Calculations on the gas-phase reaction Si(OMe)3(OtBu) → Si(OMe)3 + OtBu with r2SCAN-D4//PBE0-D3(BJ) (remark: not checked against measurements) yield a bond dissociation enthalpy at 298 K of 491.3 kJ/mol. Calculations on the gas-phase reaction Rh(tfac)3 → Rh(tfac)2 + tfac (tfac: trifluoroacetylacetonato) with ωB97M-V//PBE0-D3(BJ) (remark: not checked against measurements) yield a bond dissociation enthalpy at 298 K of 285.2 kJ/mol, a Gibbs energy of reaction at 298 K and 1 bar of 214 kJ/mol, a Gibbs energy of reaction at 500 K and 1 bar of 164 kJ/mol and a Gibbs energy of reaction at 700 K and 1 bar of 115 kJ/mol. Calculations on the gas-phase reaction Rh(CO)3(NO) → Rh(CO)2(NO) + CO with ωB97M(2)//PBE0-D3(BJ) (remark: not checked against measurements) yield a bond dissociation enthalpy at 298 K of 107.2 kJ/mol. Calculations on the gas-phase reaction Zr(NEtMe)(OMe)3 → Zr(OMe)3 + NEtMe with r2SCAN-D4//PBE0-D3(BJ) (remark: not checked against measurements) yield a bond dissociation enthalpy at 298 K of 330.2 kJ/mol.